Crystal & Symmetry & Theory & Remark & Energy relative to the P-6m2 structure [meV/atom] \\
\hline
HfS (hafnium monosulfide) & I4_1md, tetragonal & PBEsol & - & 20.46 \\
RuB & I41md & optB88-vdW & doubtful: it includes the strain energy of another functional's geometry & 70.82 \\
HfTe & P63mc & PBEsol & - & 544.3 \\